Computed values

formula	symmetry	case	method	remark	result
cubic Co7Ga	Fm-3m, #225	germanium replacing gallium (GeGa), sublattice concentration 1/4	PET-OMat-S (machine-learned potential)	-	ΔE_sub 0.04 eV
tetragonal AlBN2	P-4m2, #115	(100) facet, 7.0 Å thick film	HSE12s	-	computed bandgap energy 3.57 eV
HfNb3Rh12	Im-3m	-	PET-OMAD-S (machine-learned potential)	-	transverse elastic wave velocity in the polycrystal 3.342 km/s; Debye temperature (elastic) 455.4 K
Hf5RuRh4	-	(110)-oriented film, ~9 Å thick, outermost Rh replaced by Ni	DFT-PBEsol	-	nearest-neighbor distance averaged over all atoms 2.642 Å; vertical distance between the top and bottom atoms 6.885 Å; nearest-neighbour separation between a substitutional atom and the host film 2.522 Å
monoclinic RaMn2O3	C2/m, #12	chromium replacing manganese (CrMn), sublattice concentration 1/12	DFT (r2SCAN)	-	total spin magnetic moment of the cell 1 Bohr magnetons; maximum local spin moment 4.141 Bohr magnetons
B20 NiSi	-	(001) facet, 11.2 Å thick film	BLYP	doubtful: it includes the strain energy of another functional's geometry	surface formation energy 0.02 J/m^2
trigonal Ba2NH	P-3m1, #164	(11-20) facet, 9.6 Å thick film	MS1	-	surface formation energy 0.53 J/m^2
hexagonal Hf2Ge	P-62m, #189	neutral hydrogen interstitial (H_i), 27-atom simulation cell, Ge-rich chemical potentials	r2SCAN+SOC	doubtful: it includes the strain energy of another functional's geometry	energy of formation -0.56 eV
rhombohedral Sc6AlN7	R-3m, #166	-	PET-OMat-S (machine-learned potential)	-	bulk elastic modulus 199 GPa
monoclinic BiSbTe3	P21/m, #11	2D slab, 2-layer slab	r2SCAN+D3(BJ)	-	energy of cleavage 0.32 J/m^2
triclinic Al5NAs3Sb	P1, #1	silicon replacing antimony (SiSb), sublattice concentration 1/4	DFT (r2SCAN)	doubtful	total spin magnetic moment of the cell 0.444 Bohr magnetons; maximum local spin moment 0.052 Bohr magnetons
rhombohedral La2S3	R-3c, #167	-	hybrid DFT (HSE06)	-	Hill-averaged shear modulus GH 20.00 GPa; E_VRH 54.00 GPa; C11 99.07 GPa; C12 61.28 GPa; C13 43.27 GPa; C33 67.28 GPa
hexagonal Ba3Sr2Sb3	P63/mcm, #193	-	optB88-vdW	-	near-Fermi-level density of states (DOS, window half-width ≈ 0.4 eV) 0.382 states/eV per atom
monoclinic Li3SbNi2O6	C2/m, #12	neutral interstitial lithium (Li_i), 36 atoms/cell	DFT (r2SCAN)	-	total spin magnetic moment of the cell 11 Bohr magnetons; maximum local spin moment 1.637 Bohr magnetons
triclinic Ge2Si	P1, #1	carbon replacing germanium (CGe) (site 2 of 8), sublattice concentration 1/16	rev-vdW-DF2	doubtful: it includes the strain energy of another functional's geometry	ΔE_sub 1.91 eV
Cu2ZnSnSe2Te2	Fmm2	Mg substituting for Cu, 1 in 8	DFT (r2SCAN)	-	near-Fermi-level density of states (DOS, window half-width ≈ 0.4 eV) 0.191 states/eV per atom